DFT results

one He atom on free-standing graphene with a divacancy rebuilt as three pentagons and three heptagons by r2SCAN+rVV10 (remark: r2SCAN+rVV10 missed its lab check on the few such cases measured) → energy of the penetration transition state with respect to the free gas 4.76 eV, E(physisorbed system) − E(clean surface) − E(free adsorbate) -0.016 eV, penetration barrier relative to the physisorption minimum 4.77 eV